Simulation summary

- Ca₃Ir₂Zn₃ (001) surface (Cmcm, no. 63), 14.8-Å-thick slab: HSE06 work function φ 3.75 eV
- AgBa₂, (100)-oriented slab, roughly 12 Å in thickness, outermost Ag sites occupied by Cu: AM05 work function φ 1.15 eV
- VIr5 (Cmmm), (100) surface, 7.6 Å film: HSE06 work function φ 5.29 eV
- NbTe₆Ti₂ (C2/m, no. 12), 2D sheet, 2 layers thick: rev-vdW-DF2 work function φ 4.91 eV
- CuI2Br (P21/m), (010) surface, 11.9 Å film: v2-sregTM (remark: doubtful: a missing or small moment may come from starting with too little spin, or none) work function φ 6.51 eV
- NiSSb (001) surface (P2₁3, no. 198), 8.8-Å-thick slab: LDA work function φ 4.76 eV
- MgNiSn₂ (100) surface (Cmmm, no. 65), 9.2-Å-thick slab: r2SCAN+rVV10 work function φ 4.25 eV
- CoRh₂W, (100)-oriented slab, ~8 Å thick ({0001} of the parent hexagonal lattice), outermost Co replaced by Ir: GAM (remark: doubtful) work function φ 5.13 eV
- MoNi₅ (101̄0) surface (P6̄2m, no. 189), 7.5-Å-thick slab: HSE06 work function φ 4.80 eV
- Ba₂NaO₆Ru, (110)-oriented slab, roughly 12 Å in thickness, outermost O sites occupied by N: r2SCAN work function φ 4.65 eV
- S₄V₅ (101) surface (I4/m, no. 87), 8.8-Å-thick slab: r2SCAN work function φ 3.79 eV
- Al₃IrLa (100) surface (I4mm, no. 107), 8.6-Å-thick slab: vdW-DF-C09 work function φ 3.58 eV
- Ni₃PtSc₄ (112̄0) surface (R3̄m, no. 166), 11.2-Å-thick slab: r2SCAN+rVV10 work function φ 3.68 eV
- FeNb₈ (001) surface (Fmmm, no. 69), 13.6-Å-thick slab: HSE06 work function φ 4.75 eV
- GeNTi₂ (112̄0) surface (R3̄m, no. 166), 9.0-Å-thick slab: r2SCAN work function φ 3.34 eV
- As₂MnSc₆ (101̄0) surface (P6̄2m, no. 189), 12.5-Å-thick slab: PBEsol work function φ 3.05 eV